At the DFT (r2SCAN) level, ZrTiIr2 [Cmcm] shows an electric field gradient Vzz at Zr of -3.45 ×10²¹ V/m², a η of the EFG at Zr of 0.44, a size of the Zr NMR quadrupolar coupling CQ of 14.7 MHz, a highest ν_NQR(Zr) of 4.25 MHz, an electric field gradient Vzz at Ti of 2.13 ×10²¹ V/m² and a η of the EFG at Ti of 0.26.

At the r2SCAN+rVV10 level, NaMnBi [#129] shows an electric field gradient Vzz at Na of -0.048 ×10²¹ V/m², a η of the EFG at Na of 0.00, a size of the Na NMR quadrupolar coupling CQ of 0.120 MHz, a highest ν_NQR(Na) of 0.060 MHz, an electric field gradient Vzz at Mn of 0.68 ×10²¹ V/m² and a η of the EFG at Mn of 0.00.

According to DFT (r2SCAN), LaY2Pt9 [R-3m] has an electric field gradient Vzz at La of 15.9 ×10²¹ V/m², a η of the EFG at La of 0.00, a size of the La NMR quadrupolar coupling CQ of 79.4 MHz, a highest ν_NQR(La) of 17.0 MHz, an electric field gradient Vzz at Y of 1.41 ×10²¹ V/m² and a η of the EFG at Y of 0.00.

At the DFT (r2SCAN) level, LiPb2RhO6 [#14] shows an electric field gradient Vzz at Li of 0.186 ×10²¹ V/m², a η of the EFG at Li of 0.17, a size of the Li NMR quadrupolar coupling CQ of 0.179 MHz, a highest ν_NQR(Li) of 0.090 MHz, an electric field gradient Vzz at Pb of 16.2 ×10²¹ V/m² and a η of the EFG at Pb of 0.89.